DFT results

At the HSE level, a Ni interstitial in rhombohedral LaAlO3 in R-3c shows a distance between Ni and its nearest neighbor O in the +2 charge state of 1.83 Å, a distance between Ni and its nearest neighbor O in the +1 charge state of 1.96 Å and a distance between Ni and its nearest neighbor O in the 0 charge state of 1.93 Å.